Computed values

The (11-20) surface of Ga2BP3 (space group P3m1) (5.4 Å film) was studied in r²SCAN, where its E<sub>surf</sub> equals 0.8 J m⁻². A (001)-oriented surface of RuRh<sub>5</sub>Al<sub>6</sub> (space group Immm, No. 71) (t<sub>film</sub> = 18.9 Å) was studied in HSE06 (remark: doubtful: it includes the strain energy of another functional's geometry), where its E<sub>surf</sub> equals 2.3 J m⁻².